Simulation summary

## TiCu4ZnIn2 (P4/mmm)
r²SCAN results
ρλ product along the least favorable axis: 21.3 ×10⁻¹⁶ Ω m²

## GaHf4S8 (F-43m)
r²SCAN results
real part of the dielectric function at 633 nm: 3.2
imaginary dielectric function ε2(633 nm): 1.5

## CaAlO(BO3) (Ccc2)
r²SCAN results
aluminum 3p occupation number per atom: 0.7
DOS-weighted average of E − E_VBM over occupied Al 3p states: -3.11 eV
boron 2p occupation number per atom: 1.0
DOS-weighted average of E − E_VBM over occupied B 2p states: -3.76 eV
oxygen 2p occupation number per atom: 5.1
DOS-weighted average of E − E_VBM over occupied O 2p states: -2.03 eV

## LiGe2O2(AsO4) (C2/c)
HSE results
theoretical energy gap: 4.67 eV

## K4ThPu3S8 (R-3m)
r²SCAN+rVV10 results
average QTAIM atomic volume of K: 21.0 Å³
average QTAIM atomic volume of Th: 21.1 Å³
average QTAIM atomic volume of Pu: 21.5 Å³
average QTAIM atomic volume of S: 33.1 Å³

## NaErO2 (R-3m)
r²SCAN results
remark: 4f levels left out
energy above hull (E_hull): 6 meV atom⁻¹
calculated density: 6.90 g cm⁻³

## La2Cu4AuSn3 (P-4m2)
r²SCAN results
atomic volume: 20.9 A^3/atom

## CsRbAgAs (P21/m)
r²SCAN+rVV10 results
E_form: -0.48 eV/atom